DFT results

compound & space group & system & method & remark & result \\
\hline
LiSnNO & R3m & - & LDA & doubtful: it includes the strain energy of another functional's geometry & formation energy -1.11 eV per atom \\
FeRhNi4 & Amm2 & - & GGA-PBEsol & - & lattice constant a 4.073 Å; lattice constant b 7.550 Å; lattice constant c 4.360 Å; density 9.749 g/cm³; mean distance to the nearest neighbour 2.486 Å \\
ordered Ga0.25Al0.75As & P-43m & +3% biaxial strain in the (001) plane & revTPSS & - & energy relative to the unstrained cell 12.67 meV/atom; mean in-plane stress, positive in tension 2.905 GPa \\
Sr2CaSnTe2Se2 & P2/m & - & GGA-PBEsol & - & longitudinal speed of sound in a polycrystal 3.910 km/s; transverse speed of sound in a polycrystal 2.235 km/s; elastic Debye temperature 235.2 K \\
SrRu2GeAs & I4mm & +3% biaxial strain in the (001) plane, other dimensions held & GGA-PBEsol & without LO-TO splitting & highest zone-center phonon frequency 258 cm⁻¹ \\
PtCd & P4/nmm & - & GGA-PBEsol & - & volume 17.1 Å³ per atom \\
ordered Mg0.125Zn0.875S0.5Se0.5 & P3m1 & - & GGA-PBEsol & without LO-TO splitting & highest zone-center phonon frequency 385 cm⁻¹ \\
Ni2AgSb & Fm-3m & - & BEEF-vdW & - & lowest optical phonon at the zone centre (negative if imaginary) 123.8 cm⁻¹ \\
HfSTe & P63mc & - & r2SCAN+rVV10 & - & volume 26.8 Å³ per atom \\
CsLi2Sb & R-3m & - & PBEsol+D3(BJ) & - & bulk modulus 19 GPa \\
Lu3GeS2 & P-3m1 & - & r²SCAN & - & resistivity times mean free path, ρλ (along c) 27.06 10⁻¹⁶ Ω m² \\
Ga7Sb5As2 & R3m & - & HSE06 & - & volume 27.2 Å³ per atom \\